formula; symmetry; system; functional; remark; result
Ni(111) (clean surface); -; ordered monolayer of the amine C8H19N (R-NH2 → RNH2*, R = octyl), areal density 5.5 nm⁻², 2-molecule supercell; rev-vdW-DF2; not every molecule is bonded to the surface; "number of gauche torsions along the tails, Ng 0 per cell; mean number of adsorbate–substrate bonds 0.5 per molecule; N_ads–Ni_surf bond distance 2.01 Å"
HfB2; P6/mmm; interstitial H, under 1 bar of H2, if no compound forms; r2SCAN meta-GGA; not checked against measurements; "log10 of the equilibrium concentration of dissolved H in atoms per host atom at 100 °C -27.8; log10 of the equilibrium concentration of dissolved H in atoms per host atom at 400 °C -17.0; log10 of the equilibrium concentration of dissolved H in atoms per host atom at 800 °C -12.0"
Zr adatom on free-standing 1T-phase PtSe2 monolayer with a single Pt monovacancy; -; -; rev-vdW-DF2 on r²SCAN+rVV10 geometries; "the same calculation in r2SCAN+rVV10 missed its lab check; may not be converged; the atom pulls one of the sheet's from its place; a much deeper state that heals the lattice may be missing"; "binding energy at the most stable site, relative to the free atom (positive = bound) 11.82 eV; energy relative to an adatom on the pristine sheet at its deepest site -7.76 eV"
Co(iPr-amd)2 adsorbed on Si-terminated CoSi2(111) precovered with 4.0 I per nm²; -; 1.49 nm² cell, iPr-amd: N,N'-diisopropylacetamidinate; optB88-vdW//rev-vdW-DF2; the same calculation in rev-vdW-DF2 missed its lab check on clean surfaces; binding energy to the surface (negative if bound) -1.96 eV